Computed values

We ran r2SCAN ΔSCF on r2SCAN+rVV10 geometries on a surface Zn atom (bonded to 4 O; 1.3 Å below the adsorbate-free surface's top heavy atom; Zn-O 1.93 to 2.02 Å) beside reacted SiH4 (split into SiH3 (on O) and H (on Zn)) on hydroxylated wurtzite ZnO(0001), with 5.6 bridging OH per nm² (coverage 0.92 per nm²) (remark: its lab check passed, but had no case like this; the slab has an unscreened polarization field; other products may be lower) and found that its final-state contribution to the Zn 2p3/2 core-level shift relative to the substrate peak is 0.19 eV.